Computed values

- 5-layer stack of WSe2 in AbA CaC AbA CaC AcA stacking, stacking written from the bottom layer up, anion sites capitalized: rev-vdW-DF2 (remark: not checked against measurements) VBM relative to the vacuum level above -5.063 eV, CBM energy referenced to the top-surface vacuum level -4.012 eV
- the gas-phase dissociative ionization e⁻ + AlMe3(py) → AlMe3 + pyridine⁺ + 2 e⁻, py: pyridine: PBE0-D3(BJ)//ωB97X-D3(BJ) (remark: not checked against measurements) thermochemical threshold E_th(0 K) 10.04 eV
- t-phase HfO2 (space group P42/nmc) with 12.5 cation% La and 12.5 cation% Ta, cell and ions relaxed to zero stress, single Hf24La4Ta4O64 SQS cell: GGA-PBEsol (remark: the same calculation in r2SCAN+rVV10 missed its lab check; the tetragonal cell is distorted, and is tetragonal only on average) average low-frequency dielectric constant at constant strain 35.6, smallest eigenvalue of the static ε_r tensor at zero strain change 23.3, second-largest principal static permittivity at constant strain 40.3, maximum principal static dielectric constant, strain-clamped 43.2
- amorphous InGaZnO4 of low density (4.75 g/cm³), O atom (bonded to 1 In and 2 Ga at 1.83 to 2.22 Å), defect-free, quenched sample 7: r²SCAN (remark: such values missed their lab check; a learned potential made the glass) ¹⁷O quadrupole coupling constant (C_Q) 3.81 MHz, quadrupolar asymmetry parameter η_Q 0.63
- hydroxylated m-ZrO2(-111) with 4.5 bridging OH/nm², tricarbonyl(2,3-dimethylbutadiene)ruthenium adsorbed, cell footprint 1.33 nm²: transition-state theory on HSE06-D3(BJ)//r²SCAN+rVV10 (remark: not checked against measurements) Arrhenius activation energy for molecular desorption (250 °C) 1.01 eV, log10 k_des (k_des in s⁻¹) for desorption of the intact molecule at 150 °C 5.9, log10 k_des (k_des in s⁻¹) for desorption of the intact molecule at 250 °C 8.2, log10 k_des (k_des in s⁻¹) for desorption of the intact molecule at 350 °C 9.8, log10 k_des (k_des in s⁻¹) for desorption of the intact molecule at 450 °C 10.9
- a-Ga-Zn-O (cation ratio Ga:Zn = 2:1), Ga atom (neighbours O at 1.81, 1.82, 1.85 and 1.91 Å; nearest metal Zn at 3.08 Å; 3.66 Å from the defect) at an O vacancy (charge +1; the missing O was bonded to 1 Ga and 2 Zn; nearest metals Zn at 1.5 Å, Ga at 2.0 Å, Zn at 2.8 Å, Ga at 3.0 Å and Zn at 3.1 Å): HSE06 on r²SCAN geometries (remark: not checked against measurements; a learned potential made the glass; this method's Ga and In couplings were 30 to 70% too small in two measured radicals; the isotropic part lacks core polarization; this form is never the stable one in HSE06) ⁶⁹Ga Fermi-contact hyperfine constant 42.1 MHz, smallest-magnitude ⁶⁹Ga A-tensor principal value 39.7 MHz, ⁶⁹Ga hyperfine coupling A_yy (intermediate-magnitude principal value) 40.0 MHz, principal ⁶⁹Ga hyperfine coupling constant of largest magnitude 46.7 MHz
- cubic molybdenum (Mo) (No. 229), Si randomly substituted for Mo, 3.0 defects per 100 lattice sites: GGA-PBEsol volumetric mass density 10.3 g/cm^3, relative volume difference from the pristine crystal with the same number of sites (uncertain by 0.5 percentage points or more) -0.6 %
- pseudomorphic Au on Hf(0001): r²SCAN+rVV10 epitaxial strain vs. relaxed fcc (111) of the film material (tension > 0) 9.9 %